V₄BeCa₇O₁₂ [No. 156] by HSE06 => calculated E_gap 2.65 eV
ZnCaSiO₄ [No. 62] by HSEsol => calculated E_gap 5.12 eV
AgBa₁₀Na₉Te₁₀F₁₀ [No. 81] by HSE06 => calculated E_gap 3.36 eV
AuW₂Ti [No. 131] by r2SCAN => calculated E_gap 0.00 eV
ZnBeSi₂As₄ [No. 5] by HSE06 => calculated E_gap 1.70 eV
AlCoW₆Ta₂ [No. 51] by r2SCAN => calculated E_gap 0.00 eV
Ag₂S [No. 19] by r2SCANh => calculated E_gap 0.86 eV; vs expt.: Ag2S (P21/c): band gap 1.14 eV
TiCs₂Si₂Te₆ [No. 12] by HSE06 => calculated E_gap 0.70 eV
CrSc₇O₁₂ [No. 15] by HSE06 => calculated E_gap 4.58 eV
Zn₃RuH [No. 74] by r2SCAN => calculated E_gap 0.00 eV
PbSbF₇ [No. 14] by HSE06 => calculated E_gap 5.52 eV
Ge₂Si [No. 138] by HSE06 => calculated E_gap 1.26 eV